Computed values

triclinic O35 Se1 Ta12 Y4 (space group P1, #1) (spin polarization neglected) was studied in r²SCANh, where its calculated electronic band gap equals 2.72 eV.